180° domain wall on (010) in ferroelectric orthorhombic Pca2_1 Hf0.5Zr0.5O2 with N substituted for O at the wall, with the tetragonal pattern kept and the polar layers in register, cations ordered in planes that alternate along c, at -2% biaxial strain across the polar axis, charge -1, defect at (0.25, 0.75, 0.25) of the non-polar parent's cell, 3-fold O site, one defect per 53 Å² of wall by LDA on r2SCAN+rVV10 geometries (remark: not checked against measurements; uncorrected for its images' field, which can attract the wall) => abs(ΔE) between the two domains 0.041 eV